Simulation summary

PBEsol+DMFT predicts that Heusler-type Mn₃Si has a largest paramagnetic-state d-shell local moment at long times of 2.243 Bohr magnetons and an instantaneous d-shell moment (maximum over sites) of 2.712 Bohr magnetons.
HSE12s gives PdNiGe (10-10) [No. 189] (slab thickness = 5.4 Å) a calculated bandgap energy of 0.0 eV.
DFT (PBEsol) gives a neutral Pd interstitial in PdZn2F6 [P-31m] (27-atom cell, from the pure elements) (remark: doubtful: a missing or small moment may come from starting with too little spin, or none) a defect formation enthalpy ΔHf of 1.9 eV.
r²SCAN+SOC gives SrYZn₂Ga₂ [No. 164] a density of electronic states g(E) within roughly 0.4 eV on either side of the Fermi level of 0.344 states/eV per atom.
DFT-LDA predicts that HfMoSi₄ [No. 123] has a density of electronic states g(E) within roughly 0.4 eV on either side of the Fermi level of 0.288 states/eV per atom.
DFT (r2SCAN) gives Ti₄Mo (100) [No. 87] (slab thickness = 3.6 Å) a surface energy of 2.4 J m⁻².
BEEF-vdW predicts that K₂AgAuTe₂ [No. 187] has a density of electronic states g(E) within roughly 0.2 eV on either side of the Fermi level of 0.031 states/eV per atom.
HSEsol predicts that the neutral fluorine interstitial (Fᵢ) in Ga₂O₃ [No. 194] (40 atoms/cell) has a calculated maximum bandgap in the neighbourhood of the Fermi energy of 1.909 eV, a calculated energy gap between occupied and unoccupied states of 1.909 eV, a net spin magnetization integrated over the cell of 1 Bohr magnetons and a maximum local spin moment of 0.653 Bohr magnetons. Experimentally, undoped Ga2O3 (monoclinic, C2/m) has a band gap of 4.9 eV.
SevenNet-0 (machine-learned potential) gives Ti₇Fe₄Co₂ [No. 12] a volume of 13 Å³ per atom.
PET-OMAD-S (machine-learned potential) gives a neutral carbon-site vacancy (V_C) (site 2 of 3) in Ge₇Si₂C₃ [No. 8] (36 atoms per supercell, pure elements as reference) a defect formation enthalpy ΔHf of 0.7 eV.
DFT (r2SCAN) predicts that a copper-for-magnesium substitution (Cu_Mg) in Li₂Mg₂BiAs [No. 115] (on 1 of 8 sublattice sites) has a cell parameter a of 4.466 Å, a c lattice constant of 6.591 Å, an average bond length at the dopant site (10 nearest neighbors) of 2.973 Å and a relative change in volume per atom of -2.493 %.
r²SCAN+SOC gives the (101) surface of YSc2Pd3 [P4/mmm] (9.4 Å film) (remark: doubtful: it includes the strain energy of another functional's geometry) a surface energy of 1.5 J m⁻².
rMS-RPBEl predicts that a neutral Se interstitial in Hf2Se3 [P21/m] (30-atom cell, Se-rich) (remark: doubtful: it includes the strain energy of another functional's geometry) has a defect formation enthalpy ΔHf of 1.7 eV.
PET-OMAD-S (machine-learned potential) predicts that a neutral Ti-on-Mo antisite in Ti4NbMo3C4 [R3m] (24-atom cell, from the pure elements) has a defect formation enthalpy ΔHf of -0.8 eV.
DFT (r2SCAN) predicts that neutral carbon on the boron site (C_B) in Zr₆B₂CS₃ [No. 2] (36 atoms per supercell, pure elements as reference) has a defect formation enthalpy ΔHf of -0.6 eV.
DFT (r2SCAN) gives a neutral Ca-on-Y antisite in CaYPd6 [P-6m2] (48-atom cell, from the pure elements) a defect formation enthalpy ΔHf of 1.5 eV.
DFT (r2SCAN) gives a neutral lead-site vacancy (V_Pb) in KPbIrH₆ [No. 156] (72 atoms per supercell, pure elements as reference) a defect formation enthalpy ΔHf of 2.4 eV.
DFT (PBEsol) predicts that SrAl₂S₄ [No. 97] has a ΔHf of -1.5 eV per atom.
DFT (PBEsol) gives NbNi₈ (100) [No. 139] (slab thickness = 3.7 Å) a total magnetic moment per atom of 0.4 Bohr magnetons per atom.
r²SCAN+rVV10 gives NiSn₆Bi [No. 12] a density of electronic states g(E) within roughly 0.4 eV on either side of the Fermi level of 0.430 states/eV per atom.
DFT (PBEsol) gives Ag substituting for W in WAlO4 [Cmmm] (1 in 4) (remark: doubtful: a missing or small moment may come from starting with too little spin, or none) a density of electronic states g(E) within roughly 0.4 eV on either side of the Fermi level of 0.073 states/eV per atom.
AM05 gives a neutral selenium-site vacancy (V_Se) (site 1 of 5) in Cd₈S₃Se₅ [No. 156] (48 atoms per supercell, pure elements as reference) (remark: doubtful: it includes the strain energy of another functional's geometry) a defect formation enthalpy ΔHf of 3.0 eV.
PET-OMAD-S (machine-learned potential) predicts that a neutral Hg vacancy in MgCd2HgSe4 [Pmm2] (32-atom cell, from the pure elements) has a defect formation enthalpy ΔHf of 2.4 eV.
optB88-vdW gives Sr₂NiSbO₆ [No. 225] a ΔHf of -2.2 eV per atom.
DFT (PBEsol) gives V₂Ru₄GaSi [No. 131] a volume of 13 Å³ per atom.
DFT (PBEsol) gives Mg₂Sc₃Ag [No. 123] a density of electronic states g(E) within roughly 0.4 eV on either side of the Fermi level of 1.078 states/eV per atom, a G_Hill of 28.77 GPa, a Hill Young's modulus EH of 74.40 GPa, a c11 of 82.42 GPa, a c12 of 54.37 GPa and a c13 of 50.91 GPa.
hybrid DFT (HSE06) gives the (11-20) surface of Hf2N2Se [P63/mmc] (3.6 Å film) a valence band maximum below the vacuum level of 6.3 eV.
DFT (PBEsol) gives PtPd [No. 187] a density of electronic states g(E) within roughly 0.2 eV on either side of the Fermi level of 2.030 states/eV per atom and an average vF of 2.864 10⁵ m/s.
DFT (PBEsol) predicts that the (010) surface of VRuO3 [P-1] (8.5 Å film) has a calculated bandgap energy of 0.0 eV.
DFT-LDA predicts that Zr substituting for Ti in TiSi2C3 [P3m1] (1 in 9) (remark: doubtful: it includes the strain energy of another functional's geometry) has a substitutional energy of 0.5 eV.
DFT (r2SCAN) gives BaCuAlSi₂ (100) [No. 119] (slab thickness = 4.3 Å) an average distance from each atom to its closest neighbor of 2.590 Å, a film thickness (nucleus to nucleus) of 2.945 Å and a smallest interatomic separation of 2.363 Å.
DFT (r2SCAN) predicts that BaGeOsO₆ (11-20) [No. 149] (slab thickness = 10.3 Å) has a valence band maximum below the vacuum level of 5.6 eV.